In3AlAs4 [P-43m, No. 215], Na_In defect, alloy with ordered site occupancies by DD-RSH-CAM => distance from the Na atom to its nearest neighbour, Al (charge +2) 2.77 Å, displacement of the Na atom from the lattice site (charge +2) 2.61 Å, distance from the Na atom to its nearest neighbour, As (charge 0) 2.74 Å, displacement of the Na atom from the lattice site (charge 0) 0.38 Å
W(NtBu)2(NMe2)2 adsorbed on a free sheet of graphene, coverage 0.77 × 10¹⁴ cm⁻², molecular state by r²SCAN+rVV10 => net Bader charge on the adsorbate -0.01 e, work function change on adsorption -0.15 eV
rutile-type TiO2–SnO2 superlattice with (001) interfaces, period of 1 + 3 cation planes, relaxed to zero stress by r²SCAN+rVV10 (remark: not checked against measurements) => energy relative to 0.25 rutile TiO2 + 0.75 rutile SnO2 67.0 meV per formula unit
aqueous equilibrium [MnCl3(H2O)2]⁻ ⇌ [MnCl3(OH)]²⁻ + H2O + H⁺ by ωB97M-V/C-PCM//B3LYP-D4 with no outer waters and a literature proton hydration energy (remark: the same calculation in ωB97M-V/SMD missed its lab check) => pKa at 25 °C 11.2
a-In–Ga–Zn–O with cation ratio In:Ga:Zn = 1:4:1, O atom (bonded to 1 In and 2 Ga; 2.61 Å from the defect) at an O vacancy (charge 0; the missing O was bonded to 1 In and 1 Ga; nearest metals Ga at 1.6 Å, In at 1.7 Å, Ga at 2.8 Å, Zn at 3.0 Å and Ga at 3.7 Å) by r²SCAN (remark: such values missed their lab check; a learned potential made the glass) => quadrupole coupling C_Q of ¹⁷O 5.97 MHz, field-gradient asymmetry η 0.43
NiI* -> Ni* + I* on NiAl(110) terminated by both Al and Ni by rev-vdW-DF2 => Ni-I distance in the transition state (breaking bond) 4.29 Å, magnitude of the transition state's imaginary frequency (rigid slab) 11 cm-1, net Bader charge on the adsorbate in the transition state -1.09 e, zero-point correction to the forward barrier -0.01 eV
a-In–Ga–Zn–O with cation ratio In:Ga:Zn = 2:2:1, In atom (bonded to 6 O at 2.00 to 2.44 Å), quenched structure 1, no defects by r²SCAN (remark: such values missed their lab check, which had only other elements; a learned potential made the glass) => quadrupole coupling C_Q of ¹¹⁵In 218 MHz, field-gradient asymmetry η 0.58
a-In–Ga–Zn–O with cation ratio In:Ga:Zn = 2:1:2, O atom (bonded to 3 In; 3.05 Å from the defect) at interstitial H (charge -1; as H on metal; nearest metals Zn at 1.6 Å, In at 2.0 Å, Zn at 2.8 Å, Zn at 3.5 Å and Zn at 3.6 Å) by HSE06 on r²SCAN geometries (remark: such values missed their lab check; a learned potential made the glass; usually not the lowest form at this charge) => quadrupole coupling C_Q of ¹⁷O 4.87 MHz